With harmonic transition-state theory on r2SCAN+rVV10//rev-vdW-DF2, we obtain for the reaction ZrCl4* + AlH3* → AlH3Cl* + ZrCl3* on Al-terminated D023-ZrAl3(110) (remark: the same calculation in rev-vdW-DF2 missed its lab check on barriers) a log10 of the site-normalized forward rate constant in s⁻¹ at unit coverages, 200 °C of -1.3, a log10 of the site-normalized forward rate constant in s⁻¹ at unit coverages, 300 °C of 1.2, a log10 of the site-normalized forward rate constant in s⁻¹ at unit coverages, 400 °C of 3.0 and a log10 kb (s⁻¹ per site, unit coverages) at 300 °C of 8.6.